Within rev-vdW-DF2, Cu in place of one Si atom in the top plane of the Ni/Si-terminated NiSi(010) surface (axes b < a < c) is found to have a Cu height above the topmost atoms of the clean surface of 0.10 angstrom, an off-site displacement of Cu of 0.20 angstrom, a distance from the copper atom to its nearest nickel neighbor of 2.44 angstrom, a distance from the copper atom to its nearest silicon neighbor of 2.53 angstrom, an AIM atomic charge q_Cu of 0.04 e and a largest host-lattice atomic displacement u_max of 0.18 angstrom.
a layer of atomic oxygen adsorbed on the β-Mo2N(001) face terminated by both molybdenum and nitrogen (cell cross-section 1.08 nm^2) was studied in rev-vdW-DF2 (remark: not checked against measurements; the surface itself rearranges), where its adsorbate formation energy averaged over the layer, 13.0 nm⁻², with the chemical potential set by O2(g) equals -2.89 eV.
Within rev-vdW-DF2, SiH3I on Si-terminated NbSi2(10-12) (remark: some starts fell apart, so it may be short-lived) is found to have a ΔZPE_ads of 0.01 eV, a Bader net charge Q_ads of 0.05 e, a Δφ on adsorption at 1.53 nm² per adsorbate of -0.56 eV and a highest harmonic wavenumber of the adsorbate of 2190 cm⁻¹.
An O atom (bonded to 3 In at 2.06 to 2.18 Å) (the lower in coupling of 2 such) in amorphous In-Zn oxide (In:Zn = 5:1) (defect-free, quenched sample 2) was studied in r2SCAN with semicore states (remark: such values missed their lab check; a learned potential made the glass), where its C_Q(¹⁷O) equals 3.80 MHz.
gaseous Nb(NMe2)3⁺ (doublet, cation of: tris(dimethylamido)niobium) was studied in ωB97X-D3(BJ), where its zero-point vibrational energy (ZPVE) equals 6.770 eV.
Within PBEsol on rescaled r2SCAN geometries, a free-standing 0.49 nm thick (100) film of PtAl [P213] (4 atomic layers, both faces Al/Pt-terminated and cut 0.92 Å above the next Al/Pt layer) is found to have a density of states at the Fermi level of 0.364 states/(eV atom).
the electron-impact fragmentation of Zn(GeH3)Cl gas into the anion ZnCl⁻ and the cation GeH3⁺ was studied in r2SCAN-D4//ωB97X-D3(BJ) (remark: not checked against measurements), where its thermochemical reaction threshold ΔE(0 K) equals 8.99 eV.
Within r²SCAN, an O atom (bonded to 3 Ga; 3.49 Å from the defect) at interstitial H (charge -1; as H on metal; nearest metals Ga at 1.6 Å, In at 2.5 Å, Ga at 3.0 Å, Ga at 3.2 Å and Ga at 3.5 Å) in amorphous In-Ga oxide (In:Ga = 1:5) (remark: such values missed their lab check; a learned potential made the glass; usually not the lowest form at this charge) is found to have a C_Q(¹⁷O) of 5.76 MHz and a quadrupole asymmetry parameter η of 0.67.